{"compound": "Zn3PdNi2", "space_group": "P4/mmm, No. 123", "method": "DFT (PBEsol)", "resistivity times mean free path, ρλ (along c) [10⁻¹⁶ Ω m²]": 17.69}